Calculated properties

At the PET-MAD-S 1.6 (machine-learned potential) level, trigonal Cd3MgS2Se2 (P3m1, #156) shows a K0 of 54 GPa.

At the DFT-PBEsol level, stannite-type ZnCu2GeTe4 shows a K0 of 56 GPa.

At the DFT-PBEsol level, rock-salt ThC shows a K0 of 142 GPa. Experimentally, it has a bulk modulus of 109 GPa.

According to MACE-MPA-0 (machine-learned potential), monoclinic Bi4PO4Br (C2/m, #12) has a K0 of 40 GPa.

At the DFT-PBE level, galena (PbS) shows a K0 of 53 GPa. Measurements on it find a bulk modulus of 58.6 GPa (galena, 298 K, adiabatic, from single-crystal constants).

According to DFT-PBEsol, α-Ti (P6_3/mmc, #194) has a K0 of 120 GPa. As measured, it has a bulk modulus of 108.4 GPa (α).

According to DFT-r2SCAN, GaSb has a K0 of 52 GPa. In experiments on GaSb (F-43m), the bulk modulus is 56 GPa (polycrystal, 298 K).

At the MACE-MPA-0 (machine-learned potential) level, hexagonal Nb3TiC2N2 (P-6m2, #187) shows a K0 of 296 GPa.